{"compound": "Ruddlesden–Popper Sr3V2O7", "method": "r²SCAN+U+rVV10", "maximum magnetic moment on an individual atom [μ_B]": 0.75, "saturation magnetization [T]": 0.00, "energy by which FM order is favored over the best competing order [meV per magnetic atom]": -20}
{"compound": "LiFe2F6", "space_group": "I212121", "method": "r²SCAN+U", "maximum magnetic moment on an individual atom [μ_B]": 4.02, "saturation magnetization [T]": 0.00, "energy by which FM order is favored over the best competing order [meV per magnetic atom]": -47}
{"compound": "tetragonal Y2Mn2NiSi3", "space_group": "P4/nmm", "method": "PBEsol", "remark": "the magnetic order is undecided", "maximum magnetic moment on an individual atom [μ_B]": 1.77, "saturation magnetization [T]": 0.00, "abs(P(E_F)) [%]": 0.0, "energy by which FM order is favored over the best competing order [meV per magnetic atom]": -1}
{"compound": "monoclinic Pa2VO6", "space_group": "C2/m", "method": "r²SCAN", "maximum magnetic moment on an individual atom [μ_B]": 2.15, "saturation magnetization [T]": 0.00, "abs(P(E_F)) [%]": 0.0, "energy by which FM order is favored over the best competing order [meV per magnetic atom]": -4}